Computed values

Crystal	Space group	System	Theory	Result
Hg2Zn2S3Se	Pm	arsenic atom occupying a sulfur lattice site (AsS) (site 2 of 3), sublattice concentration 1/12	r²SCAN	a 7.005 Å; b 4.043 Å; unit cell dimension c 7.077 Å; average distance from the impurity site to the 4 nearest atoms 2.455 Å; atomic volume change ΔΩ/Ω0 0.466 %
zinc orthogermanate	I4_1/amd	boron atom occupying a germanium lattice site (BGe), sublattice concentration 1/4	r²SCAN	a 5.814 Å; unit cell dimension c 8.225 Å; average distance from the impurity site to the 4 nearest atoms 1.538 Å; atomic volume change ΔΩ/Ω0 -4.337 %
ScIn2CrO6	R3	gallium atom occupying an indium lattice site (GaIn) (site 2 of 2), sublattice concentration 1/8	r²SCAN	a 5.302 Å; unit cell dimension c 14.12 Å; average distance from the impurity site to the 6 nearest atoms 2.072 Å; atomic volume change ΔΩ/Ω0 -1.375 %
Lu3NiAl3Ge2	P-62m	-	r²SCAN	a 6.798 Å; unit cell dimension c 4.075 Å; ρ 8.244 g/cc; average distance from each atom to its closest neighbor 2.652 Å; mean Lu–neighbor distance (11 nearest neighbors) 3.031 Å